With r2SCAN+rVV10, we obtain for a 4-atom Sb cluster on the bare AlN(10-10) surface (most stable flat-lying geometry) a smallest Sb-Sb separation within the cluster of 2.93 Å, a d_min(N_surf) of 2.19 Å, a Bader net charge on the supported cluster (positive = electron-deficient) of -0.46 e, a cluster-projected net spin moment, Hirshfeld scheme of 0.0 μ_B and a cluster–support adhesion energy, E_adh (gas-phase cluster fixed in the adsorbed geometry as reference, positive for binding) of 8.50 eV.
With GGA-PBEsol, we obtain for a 6-atom Sb cluster on bare β-Mo2N(001) (lowest flat-lying form) a smallest Sb-Sb separation within the cluster of 2.81 Å, a d_min(Mo_surf) of 2.79 Å, a Bader net charge on the supported cluster (positive = electron-deficient) of -1.06 e, a cluster-projected net spin moment, Hirshfeld scheme of 0.0 μ_B and a cluster–support adhesion energy, E_adh (gas-phase cluster fixed in the adsorbed geometry as reference, positive for binding) of 20.15 eV.
With r2SCAN+rVV10, we obtain for a 2-atom Sb cluster on monolayer MoS2 (lowest flat-lying form) a smallest Sb-Sb separation within the cluster of 2.49 Å, a d_min(S_surf) of 3.56 Å, a Bader net charge on the supported cluster (positive = electron-deficient) of 0.09 e, a cluster-projected net spin moment, Hirshfeld scheme of 0.0 μ_B and a cluster–support adhesion energy, E_adh (gas-phase cluster fixed in the adsorbed geometry as reference, positive for binding) of 0.35 eV.
Calculations on Ti(0001)-supported Sb4 cluster (most stable flat-lying geometry) with GGA-PBEsol (remark: the program warned about an electronic state; the slab's magnetism may be an artefact) yield a smallest Sb-Sb separation within the cluster of 3.15 Å, a d_min(Ti_surf) of 2.62 Å, a cluster-projected net spin moment, Hirshfeld scheme of 0.0 μ_B and a cluster–support adhesion energy, E_adh (gas-phase cluster fixed in the adsorbed geometry as reference, positive for binding) of 14.33 eV.
Calculations on 3-atom Sb nucleus on H-terminated Si(111) (1 H per top Si) (most stable flat-lying geometry) with r2SCAN+rVV10 yield a smallest Sb-Sb separation within the cluster of 2.70 Å, a d_min(H_surf) of 2.97 Å, a Bader net charge on the supported cluster (positive = electron-deficient) of 0.06 e, a cluster-projected net spin moment, Hirshfeld scheme of 0.9 μ_B and a cluster–support adhesion energy, E_adh (gas-phase cluster fixed in the adsorbed geometry as reference, positive for binding) of 0.38 eV.
Calculations on a 2-atom Sb cluster on the bare TiN(100) surface (most stable flat-lying geometry) with r2SCAN+rVV10 yield a smallest Sb-Sb separation within the cluster of 2.69 Å, a d_min(N_surf) of 2.91 Å, a Bader net charge on the supported cluster (positive = electron-deficient) of -0.75 e, a cluster-projected net spin moment, Hirshfeld scheme of 0.0 μ_B and a cluster–support adhesion energy, E_adh (gas-phase cluster fixed in the adsorbed geometry as reference, positive for binding) of 2.50 eV.
With r2SCAN+rVV10, we obtain for Ru(0001)-supported Sb2 cluster (most stable flat-lying geometry) a smallest Sb-Sb separation within the cluster of 3.34 Å, a d_min(Ru_surf) of 2.63 Å, a Bader net charge on the supported cluster (positive = electron-deficient) of 0.38 e, a cluster-projected net spin moment, Hirshfeld scheme of 0.0 μ_B and a cluster–support adhesion energy, E_adh (gas-phase cluster fixed in the adsorbed geometry as reference, positive for binding) of 8.26 eV.